Calculated properties

| formula | space group | functional | heat of formation [eV atom⁻¹] |
|---|---|---|---|
| Pb6Sn2Te3S5 | Cm | PBEsol | -0.41 |